crystal & space group & functional & remark & top optical phonon [cm⁻¹] \\
\hline
tetragonal Na2NiCl5 & I4mm & MACE-MPA-0 (machine-learned potential) & doubtful: it relaxed to a cell whose proportions differ from the given one's by over 8%; without LO-TO splitting & 325 \\